At the r2SCAN+rVV10 level, wurtzite-structure GaN with 4.17% of its cation sites occupied by Dy (stress-free, one quasi-random Ga46Dy2N48 cell, lowest unconstrained path found for polarization reversal in 48 formula units) (remark: not checked against measurements) shows a switching barrier of 112.5 meV per formula unit.

According to HSE06 on r2SCAN+rVV10 geometries, polar orthorhombic (Pca21) ZrO2 with La on 6.25% of the cation sites and Nb on 6.25% of the cation sites ((001) film at 0% biaxial strain, one quasi-random Zr28La2Nb2O64 cell, uniform polarization reversal with oxygen crossing the cation planes, through Pbcm) (remark: not checked against measurements) has a switching barrier of 154.1 meV per formula unit.

According to GGA-PBEsol, ZrO2:(Ba,Ta) in the polar Pca2₁ phase, on 3.12% and 6.25% of cation sites respectively (stress-free, one quasi-random Zr29Ta2BaO64 cell, lowest unconstrained path found for polarization reversal in 32 formula units) (remark: not checked against measurements) has a switching barrier of 32.3 meV per formula unit.

According to GGA-PBEsol, anion-doped polar o-ZrO2 with 3.12% of the anion sites occupied by N and 1.56% of the O sites vacant as charge compensation ((111) film at 0% biaxial strain, Zr32O61N2 cell, uniform polarization reversal with the polar and spacer layers swapping roles) (remark: not checked against measurements) has a switching barrier of 50.9 meV per formula unit, an energy of the reversed state relative to the start, with the dopants left in place of 34.7 meV per formula unit and a spontaneous polarization (half the charge switched along c) of 51.4 μC/cm².

According to r²SCAN, wurtzite AlN co-doped with 12.5% Mg and 12.5% Hf on the cation sublattice, with the dopants filling adjacent basal planes one after another (stress-free, Al36Mg6Hf6N48 cell, uniform polarization reversal through the layered hexagonal structure) (remark: not checked against measurements) has a switching barrier of 177.9 meV per formula unit, an energy of the reversed state relative to the start, with the dopants left in place of 0.0 meV per formula unit and a spontaneous polarization (half the charge switched along c) of 127.2 μC/cm².

According to DFT-LDA, polar orthorhombic (Pca21) ZrO2 with Ba on 6.25% of the cation sites and compensating vacancies on 3.12% of the O sites ((001) film at +2% biaxial strain, one quasi-random Zr30Ba2O62 cell, lowest unconstrained path found for polarization reversal in 32 formula units) (remark: not checked against measurements) has a switching barrier of 35.7 meV per formula unit.

According to HSE06 on r2SCAN+rVV10 geometries, polar orthorhombic (Pca21) HfO2 with Ca on 6.25% of the cation sites and compensating vacancies on 3.12% of the O sites ((111) film at -2% biaxial strain, one quasi-random Hf30Ca2O62 cell, uniform polarization reversal through the tetragonal structure) (remark: not checked against measurements; the tetragonal structure is distorted) has a switching barrier of 47.4 meV per formula unit.

At the HSE06 on r2SCAN+rVV10 geometries level, wurtzite ZnO co-doped with Li (25% of cation sites) and Al (25% of cation sites) (stress-free, one quasi-random Zn24Li12Al12O48 cell, uniform polarization reversal through the layered hexagonal structure) (remark: not checked against measurements) shows a switching barrier of 72.6 meV per formula unit.